Within HSE06@PBE, a two-dimensional structure of MoSe₂ (under -1% of biaxial strain in its plane) is found to have a CBM depth below vacuum of 3.35 eV.
A two-dimensional structure of 4H-SnS₂ (P6₃mc, #186) (3 layers) was studied in PBEsol+D3 (remark: doubtful), where its CBM depth below vacuum equals 5.67 eV. In experiments on SnS2 (P-3m1), the electron affinity is 4.16 eV (single crystal, 300 K, slight surface contamination, possible band bending, XPS and IPES).
The (100) surface of θ-Al2O3 (C2/m) (11.6 Å film) was studied in HSE06@PBE, where its CBM depth below vacuum equals 2.22 eV. In the lab, Al2O3 (phase not stated) shows an electron affinity of 1.92 eV.
Within PBE+D3, a two-dimensional structure of CaHBr (P4/nmm, #129) (2 layers) is found to have a CBM depth below vacuum of 2.70 eV.
Within PBE0@PBE, ordered Ga₀.₅Al₀.₅N(010) (Cm, #8) (4.8 Å film) is found to have a CBM depth below vacuum of 3.19 eV.
Within PBE, the (10-10) surface of MgZnO2 (R-3m) (4.3 Å film) is found to have a CBM depth below vacuum of 3.18 eV.
Within HSE06@PBE, a two-dimensional structure of Sb₂TeSe₂ is found to have a CBM depth below vacuum of 4.07 eV.
Within PBE, the (001) surface of K2MgH2F2 (I4/mmm) (6.6 Å film) is found to have a CBM depth below vacuum of 0.82 eV.
Within r²SCAN, the (11-20) surface of AlBNP (P3m1) (7.9 Å film) is found to have a CBM depth below vacuum of 3.25 eV.
A two-dimensional structure of ScGeBiTe₄ (R3m, #160) (1 layer) was studied in HSE06 (remark: doubtful), where its CBM depth below vacuum equals 3.61 eV.
LiSbO₃(112̄0) (R3̄, #148) (5.2 Å film) was studied in HSE06, where its CBM depth below vacuum equals 4.55 eV.
Within vdW-DF-C09, a two-dimensional structure of ordered Zr₀.₇₅Ti₀.₂₅Se₂ (Pmm2, #25) (2 layers) (remark: doubtful) is found to have a CBM depth below vacuum of 5.55 eV.
The (110) surface of AlN (F-43m) (10.9 Å film) was studied in LDA, where its CBM depth below vacuum equals 3.33 eV. In the lab, AlN (P63mc) shows an electron affinity of 1.9 eV.
Within PBE, BaCP₂(101̄0) (R3̄m, #166) (4.5 Å film) is found to have a CBM depth below vacuum of 2.73 eV.
Within LDA, wurtzite MgTe(112̄0) (20.5 Å film) is found to have a CBM depth below vacuum of 3.63 eV.
A sheet of Be2PI (R3m) (1 layer) was studied in PBEsol+SOC (remark: doubtful), where its CBM depth below vacuum equals 3.81 eV.
Within PBE, a two-dimensional structure of InS is found to have a CBM depth below vacuum of 4.65 eV.
Within HSE06@PBE, β-Si₃N₄(0001) (4.4 Å film) is found to have a CBM depth below vacuum of 4.15 eV. In experiments on Si3N4 (amorphous), the electron affinity is 2.1 eV.
Within rSCAN, Y₂O₃(010) (Pccn, #56) (18.2 Å film) is found to have a CBM depth below vacuum of 1.65 eV. As measured, Y2O3 (Ia-3) has an electron affinity of 1.84 eV.
A two-dimensional structure of 2H-WTe₂ (P6₃/mmc, #194) (3 layers) was studied in r²SCAN+rVV10, where its CBM depth below vacuum equals 3.74 eV.
A two-dimensional structure of CoCrS₂Br₂ (Pmm2, #25) (1 layer) was studied in r²SCAN, where its CBM depth below vacuum equals 6.10 eV.
The (010) surface of ZrTiS4 (P21/m) (5.6 Å film) was studied in PBEsol, where its CBM depth below vacuum equals 5.43 eV.
Within HSE06@PBE, hexagonal Na₃Sb(0001) (19.1 Å film) is found to have a CBM depth below vacuum of 2.07 eV. In experiments on Na3Sb (hexagonal, P63/mmc), the electron affinity is 2.5 eV (n-type photocathode).
A two-dimensional structure of Sb₂Te₃ (Pnma, #62) (2 layers) was studied in r²SCAN+D3(BJ), where its CBM depth below vacuum equals 4.04 eV.
GaNO₄(100) (I4̄, #82) (9.1 Å film) was studied in PBE, where its CBM depth below vacuum equals 4.27 eV.
Within revPBE, a sheet of Ti2N2ClBr (R3m) (1 layer) (remark: doubtful) is found to have a CBM depth below vacuum of 5.05 eV.
Within PBEsol, the (001) surface of NaSbO2 (C2/c) (6.6 Å film) is found to have a CBM depth below vacuum of 3.24 eV.
Within HSE06@PBE, CdZnSSe(112̄0) (P3m1, #156) (8.0 Å film) is found to have a CBM depth below vacuum of 3.70 eV.
Within PBEsol, CdGeN₂(112̄0) (P3m1, #156) (6.6 Å film) is found to have a CBM depth below vacuum of 4.94 eV.
Within HSEsol, InGaAsSb(010) (Pmm2, #25) (11.0 Å film) is found to have a CBM depth below vacuum of 4.12 eV.
wurtzite InP(112̄0) (P6₃mc, #186) (8.3 Å film) was studied in PBE, where its CBM depth below vacuum equals 3.88 eV. Experiment gives InP (F-43m) an electron affinity of 4.4 eV (300 K).
Within PBEsol, CdHgSTe(112̄0) (P3m1, #156) (6.7 Å film) is found to have a CBM depth below vacuum of 4.10 eV.